* XeF2 adsorbed on Ir(111), with a quarter layer of O in fcc hollows (2×2), coverage 0.98 per nm², reacted: split into Xe (on Ir) and 2 × F (on Ir), 2 Xe-F bonds opened: vdW-DF2 (remark: not checked against measurements; other products may be lower) reactive adsorption energy from the gas (negative if exothermic) -3.89 eV